Computed values

Calculations on cubic strontium fluoride (space group Fm$\bar{3}$m, No. 225) with GGA-PBEsol yield a highest phonon frequency at q = 0 for the cell used in the calculation of 350.7 cm⁻¹.
Calculations on Ba$_4$SO$_3$ (space group Pm$\bar{3}$m, No. 221) with GGA-PBEsol yield a highest phonon frequency at q = 0 for the cell used in the calculation of 265.1 cm⁻¹.
With GGA-PBE, we obtain for molybdenum(VI) oxide (space group P6/mmm, No. 191) a highest phonon frequency at q = 0 for the cell used in the calculation of 858.9 cm⁻¹.
Calculations on lanthanum scandate (space group P3m1, No. 156) with GGA-PBEsol yield a highest phonon frequency at q = 0 for the cell used in the calculation of 670.3 cm⁻¹.
With SevenNet-0 (machine-learned potential), we obtain for LiO4Cl (space group Cmcm) a highest phonon frequency at q = 0 for the cell used in the calculation of 1069 cm⁻¹.
With GGA-PBEsol, we obtain for Hf$_2$GeN$_2$O$_3$ (space group Cmc2$_1$, No. 36) a highest phonon frequency at q = 0 for the cell used in the calculation of 744.9 cm⁻¹.
Calculations on Sc6GaB2Al3N12 (space group P31m) with SevenNet-0 (machine-learned potential) yield a highest phonon frequency at q = 0 for the cell used in the calculation of 983.7 cm⁻¹.
Calculations on InGaAl₂P₂N₂ (space group Pm) with GGA-PBE yield a highest phonon frequency at q = 0 for the cell used in the calculation of 548.0 cm⁻¹ and an alloy formation enthalpy from the Pm parent compounds InGaAl$_2$N$_4$ and InGaAl$_2$P$_4$ of 207.0 meV per atom.
With GGA-PBEsol, we obtain for tetragonal SrZrO3 (space group I4/mcm) a highest phonon frequency at q = 0 for the cell used in the calculation of 798.2 cm⁻¹.
Calculations on SnCSi$_{10}$ (space group Cm, No. 8) with GFN1-xTB (tight binding) yield a highest phonon frequency at q = 0 for the cell used in the calculation of 601.8 cm⁻¹.
Calculations on In$_6$AlGaSe$_8$ (space group P$\bar{4}$2m, No. 111) with PET-OMAD-S (machine-learned potential) yield a highest phonon frequency at q = 0 for the cell used in the calculation of 344.6 cm⁻¹.
Calculations on CsRbH2 (space group P4/mmm) with GGA-PBEsol yield a highest phonon frequency at q = 0 for the cell used in the calculation of 569.6 cm⁻¹ and an alloy formation enthalpy from the Fm$\bar{3}$m parent compounds RbH and CsH of 11.35 meV per atom.